Calculated properties

compound & symmetry & theory & field gradient Vzz (Lu) [×10²¹ V/m²] & field gradient's asymmetry (Lu) & quadrupole coupling size (Lu) [MHz] & highest NQR line (Lu) [MHz] & field gradient Vzz (S) [×10²¹ V/m²] & field gradient's asymmetry (S) \\
\hline
LuSI & Pmmn & r2SCAN+rVV10 & 2.72 & 0.34 & 229 & 48.6 & -0.65 & 0.73 \\